First-principles data

Crystal	Space group	System	Functional	Remark	Result
SiO2 on (001) silicon (model 3)	-	Si atom (bonded to 1 O at 1.64 Å and 3 Si at 2.33 to 2.35 Å; 2.9 Å from the defect's centre; 2.4 Å into the Si from the interface) at a regular Si-Si bond with added F (charge -1; 0.4 Å into the Si from the interface) in a stack	HSE06 ΔSCF	atoms' shifts narrowly missed their lab check; one small model of the interface; the passivant doesn't stay bonded at the defect; the named bond stays whole, and another breaks; the frozen core made Si's shifts 12% too large in test molecules	Si 2p core-level shift relative to the mean binding energy inside defect-free Si 0.20 eV
N_O in amorphous Ga-Zn oxide (Ga:Zn = 1:1)	-	O site, pre-defect bonds 1.80/1.83 Å to Ga and 1.95 Å to Zn, E_F = E_C, vs. ½N2 and ½O2	HSE06	a learned potential made the glass; not checked against measurements, and a related check on crystals missed; one site in one model	formation energy of the defect in the +1 charge state 5.98 eV; formation energy of the defect in the -1 charge state 3.81 eV
cyclo[CCCH(O)CHCH] adsorbed on Ru(10-15)	-	-	rev-vdW-DF2	-	adsorbate net charge from Bader charge analysis -1.25 e; ΔΦ upon adsorption (1 adsorbate per 1.35 nm²) -0.29 eV; maximum harmonic vibrational wavenumber of the adsorbate 3044 1/cm
m-HfO2	-	C interstitial, μ_tot(q = -3) = 1 μB, μ_tot(q = -4) = 0 μB, q = -4 in a metastable atomic configuration	r2SCAN	one charge is never the lowest (negative U); the same atoms are lower as another defect; such values missed their lab check	Franck–Condon energy E_FC in final charge state -3, from the ground-state geometry of initial charge state -4 1.49 eV; Huang–Rhys S of the final charge state -3 after a vertical transition at the geometry of charge state -4 77; accepting-mode phonon energy ħΩ for charge state -3, along the -3/-4 configuration coordinate 16 meV; Franck–Condon energy E_FC in final charge state -4, from the ground-state geometry of initial charge state -3 1.19 eV; Huang–Rhys S of the final charge state -4 after a vertical transition at the geometry of charge state -3 65; accepting-mode phonon energy ħΩ for charge state -4, along the -3/-4 configuration coordinate 15 meV
anatase (TiO2)	-	Ti vacancy, charge 0, spin 1, about C1 symmetry, nucleus: O with 3 Ti at 1.94 to 1.97 Å, 2.86 Å from the atom with the most spin	PBEsol on HSE06 geometries	the state is in doubt	Fermi contact hyperfine coupling a_iso of ¹⁷O -1.56 MHz; ¹⁷O anisotropic hfi parameter (A∥ − a)/2 -1.39 MHz; eQV_zz/h at the ¹⁷O nucleus -0.76 MHz; local spin population from Voronoi analysis 0.015 electrons
bare Mo(110)	-	reaction SiMe2(C2H4CF3)(NMe2) → SiMe2(C2H4CF3)* + NMe2* (SiMe2(C2H4CF3)(NMe2) = (dimethylamino)dimethyl(3,3,3-trifluoropropyl)silane), 1.12 nm² cell	optB88-vdW//r²SCAN+rVV10	not checked against measurements	energy of the adsorbed products relative to the separated reactants -2.24 eV
H-capped Si0.5Ge0.5(100)-(2×1) (one H per dimer atom) after uptake of 3.3 HF per nm²	-	removal of one surface atom as GeH2(g), in-plane supercell area: 1.23 nm2	rev-vdW-DF2//r²SCAN+rVV10	not checked against measurements; a rebuilt layer, which a real surface needn't reach; an upper bound; one random arrangement of the alloy	E_removal (easiest site found, any ligands from the surface) 2.67 eV
aqueous reaction Si(OSiH3)2(NH2)-NHSiH3 + H3O⁺ (acid hydrolysis of the Si-N bond, silicon oxynitride cluster model)	-	extra explicit waters: 3, etchant: 1 M, mechanism: associative	r²SCAN-D4/SMD//B3LYP-D4	this method missed its lab check	G(reactant complex) − G(separated reactants) at 25 °C 1.4 kJ/mol; relative Gibbs energy of TS1 (Si-O formation, 25 °C, separated reactants taken as zero) 25.5 kJ/mol; ΔG of the first intermediate (adduct) vs. separated reactants at 25 °C -0.8 kJ/mol; G(INT2, adduct) − G(separated reactants) at 25 °C 7.3 kJ/mol; G_rel of the 3rd TS (H transfer, T = 25 °C, zero at separated reactants) 6.7 kJ/mol; G(INT3, adduct) − G(separated reactants) at 25 °C -28.3 kJ/mol
Zn substituting for one Ru atom at a depth of 4.2 Å in Ru/Si-terminated RuSi(110) (CsCl structure)	-	-	BEEF-vdW on rescaled rev-vdW-DF2 geometries	the same calculation in rev-vdW-DF2 missed its lab check on pure metals	energy to replace one ruthenium atom with zinc using the elemental solids as reservoirs 2.88 eV
antimony interstitial in amorphous Si2N2O	-	q = +2, ensemble mean over amorphous models, lowest-energy site in each	r2SCAN	this method missed its lab check; a learned potential made the glass; the guest binds to a flaw of the glass in some cells	nearest-neighbour distance from Sb 2.07 Å
HBr adsorbed at the a-SiO2 surface with an F density of 4.1 per nm²	-	molecularly adsorbed at 0.69 per nm²	rev-vdW-DF2//r²SCAN+rVV10	not checked against measurements; one small patch, and a learned potential made the glass; the surface is metastable, as it has a lower form	adsorption energy (negative if bound) -0.26 eV
gaseous MoF(NH2)⁺	-	quartet, cation of: amidofluoromolybdenum	B2GP-PLYP-D3(BJ)//ωB97X-D3(BJ)	the doublet is spin-contaminated, so the true gap may differ much	E_el(doublet) − E_el(quartet) 0.56 eV
WFCl + Cl⁻ channel of DEA to gaseous WFCl2	-	-	r²SCAN-D4//ωB97X-D3(BJ)	not checked against measurements; includes a large, rough spin-orbit shift; a ground state's spin is unsure	thermodynamic threshold energy at 0 K 1.13 eV
the gas-phase dissociation Hthd⁺ → (CH3)3CCCHC(O)C(CH3)3 + OH⁺	-	parent molecule: 2,2,6,6-tetramethyl-3,5-heptanedione (enol)	ωB97M-V//ωB97X-D3(BJ)	not checked against measurements	ΔE_diss(0 K) 9.84 eV
α-TeO2	-	Li interstitial	r²SCAN with HSE06 band edges	the carriers may be the host's own; a lower state may be missing; a further charge may be stable	sole stable charge state 1 e
oxidative addition PtCl2(CO)2(g) + H2(g) → PtH2Cl2(CO)2(g)	-	-	transition-state theory with Eckart tunneling on CCSD(T)//ωB97X-D3(BJ)	the same calculation in ωB97M-V missed its lab check on rates; may be far slower at low pressure; its basis overbinds saddles with such heavy atoms, so the barrier is probably too low	log10 rate constant (cm3 molecule-1 s-1, 100 °C, high-P limit) -30.0; log10 rate constant (cm3 molecule-1 s-1, 200 °C, high-P limit) -26.1; log10 rate constant (cm3 molecule-1 s-1, 300 °C, high-P limit) -23.5; log10 rate constant (cm3 molecule-1 s-1, 400 °C, high-P limit) -21.7
tungsten (110) surface with an ordered (2×1) oxygen adlayer in three-fold hollows at half-monolayer coverage	-	reaction MoF6 → MoF5* + F*, 1.13 nm² periodic slab model	r²SCAN+rVV10	this method missed its lab check on barriers	E_TS − E(separated reactants) -1.81 eV
reaction SiHCl2* → SiCl2* + H* on Si-terminated ZrSi2(021) (axes c < a < b)	-	-	RPBE//rev-vdW-DF2	not checked against measurements	surface reaction energy ΔE, each adsorbate in its own cell -0.37 eV
diamond-cubic Ge	-	Zn interstitial, μ_tot(q = +2) = 0 μB, μ_tot(q = +1) = 1 μB	DD-r²SCAN + one-dimensional multiphonon theory with HSE06 coupling	other routes probably dominate; such values missed their lab check badly, and real capture can be far faster	direct nonradiative multiphonon hole capture cross section at T = 300 K, initial charge state +1 7.6e-21 cm²
Si-I	-	complex formed by a substitutional Zn dopant and a Cu interstitial, charge +1, spin 1, about C3v symmetry, nucleus: Si with 1 Zn at 2.27 Å and 3 Si at 2.33 Å, 4.11 Å from the atom with the most spin	HSE06	the ground state is unsure; probably depends on the cell's size	local spin population from Voronoi analysis 0.010 electrons; site-projected net spin of s character (PAW sphere) -0.001 electrons; p contribution to the site's PAW-sphere spin magnetisation 0.002 electrons; atomic d spin population ρ_d (PAW sphere) 0.003 electrons
triclinic ordered Hf0.5Zr0.5O2	P-1, No. 2	Zn-for-Zr substitution, alloy with ordered site occupancies	r²SCAN with HSE06 band edges + a polaron self-interaction correction	a charge may not be stable; the host's gap may be too narrow; the carriers probably lie mostly on the host's atoms	transition level ε(0/-1) measured from the VBM 1.17 eV; transition level ε(0/-1) measured down from the CBM 4.21 eV; transition level ε(-1/-2) measured from the VBM 1.28 eV; transition level ε(-1/-2) measured down from the CBM 4.10 eV
Hf2Si2O5N2 in non-crystalline form	-	reaction Hf-O + HF → Hf-F + H-O of one molecule with one Hf-O bond, site-averaged over 2 representative bonds	r²SCAN+rVV10	this method missed its lab check on reaction energies; a learned potential made the glass; the search is unsure in glasses with a metal; many such bonds gave no path; at some sites the attacked bond doesn't fully break	ΔE_r with respect to the isolated gas molecule and the empty glass host (exothermic if < 0) -0.19 eV
bare monoclinic WO3(001)	-	reaction MoO2Cl2 → MoO2Cl* + Cl* (dissociative adsorption), 1.08 nm² cell	r²SCAN+rVV10	-	transition-state interatomic distance of the Mo–O bond made in the reaction 1.89 Å; transition-state interatomic distance of the Cl–W bond made in the reaction 2.53 Å; TS bond length of the Mo–Cl bond that is cleaved 3.11 Å; lower-bound estimate of the transition structure's imaginary frequency 59 1/cm
monoclinic (P21/c) HfO2 with Si on 18.8% of the cation sites	-	stress-free, one quasi-random Hf26Si6O64 cell	PBEsol	-	mean strain-clamped static permittivity, electronic plus ionic 18.9; lowest principal static dielectric constant at constant strain 16.1; intermediate principal static dielectric constant (strain-clamped) 19.0; largest principal static dielectric constant at fixed strain 21.6
the Σ27 (115)[1-10] symmetric tilt grain boundary in fcc Ir	-	-	r²SCAN + Landauer transport	this method missed its lab check	resistance-area product 0.602 fΩ m²; electron reflection coefficient R (mean) 55.2 %; area-normalized Landauer conductance 0.9169 ×10¹⁵ S/m²
amorphous In-Ga-Zn-O (In:Ga:Zn = 5:1:6)	-	O atom (bonded to 1 In and 3 Zn; 2.61 Å from the defect) at an O vacancy (charge +2; the missing O was bonded to 2 In and 1 Zn; nearest metals Zn at 2.1 Å, In at 2.4 Å, In at 2.4 Å, Zn at 3.0 Å and In at 3.3 Å)	r2SCAN	such values missed their lab check; a learned potential made the glass; includes a lasting rearrangement of the glass	oxygen-17 quadrupolar coupling C_Q 4.71 MHz; electric field gradient asymmetry parameter 0.51
gas-phase bond fission of HfH2Cl yielding HfHCl + H	-	-	CCSD(T)//ωB97X-D3(BJ)	not checked against measurements	bond cleavage energy at 0 K 3.10 eV
the aqueous cleavage of the Si-N bond of SiH(NH2)2-NHSiH3 (a cluster model of hydrogen-rich nitride or polysilazane) by H3PO4	-	3 further explicit waters, etchant at 1 mol/L, associative path	r²SCAN-D4/SMD//B3LYP-D4	this method missed its lab check	G(reactant complex) − G(separated reactants) at 25 °C -7.1 kJ/mol; relative Gibbs energy of TS1 (Si-O formation, 25 °C, separated reactants taken as zero) -1.6 kJ/mol; ΔG of the first intermediate (adduct) vs. separated reactants at 25 °C -39.3 kJ/mol; ΔG(separated reactants → TS2) at 25 °C with 2 H transfers in TS2 -34.2 kJ/mol; G(INT2, adduct) − G(separated reactants) at 25 °C -72.4 kJ/mol; relative Gibbs energy of TS3 at 25 °C (Si-O bond formation and H transfer, separated reactants = 0) -50.0 kJ/mol
Br-covered Mo5Si3(110) surface with Si termination (atomic Br adlayer)	-	periodic surface cell of 1.01 square nanometres	RPBE//rev-vdW-DF2	not checked against measurements; the surface itself rearranges	adsorbate formation energy averaged over the layer, 9.9 nm⁻², with the chemical potential set by Br2(g) -0.75 eV
the 180° domain wall on (11-20) in R3c Li0.841Na0.159NbO3	-	the Y wall, one random arrangement of 220 sites	r²SCAN+rVV10	-	a-axis length of the single-domain crystal 5.185 Å; c_single-domain 13.83 Å
bare TiN(100) slab	-	MoO2Cl2 adsorbed on a full inhibitor layer of 1-hexyne (bound by BuCCH → C6H9* + ½ H2; 5.6 per nm²), less one molecule per cell,, 1.78 nm² periodic slab model	rev-vdW-DF2//r²SCAN+rVV10	not checked against measurements; it binds more strongly between the inhibitors	molecular adsorption energy (negative if bound) -0.55 eV
N_O in amorphous Ga-Zn oxide (Ga:Zn = 5:1)	-	at an O site with original Ga–O bond lengths of 1.83, 1.84 and 1.92 Å	r2SCAN	a learned potential made the glass; not checked against measurements, and a related check on crystals missed; one site in one model	transition level ε(+1/-1) measured from the VBM 0.42 eV